Calculated properties

[r2SCAN on HSE06 geometries] 3C-SiC (space group F-43m), manganese atom occupying a silicon lattice site (Mn(Si)), 3C polytype, charge -2, spin 5/2, about Td symmetry, nucleus: C with 4 Si at 1.88 to 1.90 Å, 3.61 Å from the atom with the most spin, mean of 12 alike (remark: in a test radical the isotropic part was over 25% off the all-electron value): A_iso(¹³C) = 0.50 MHz, ¹³C anisotropic hyperfine parameter b (A∥ = a + 2b) = 0.36 MHz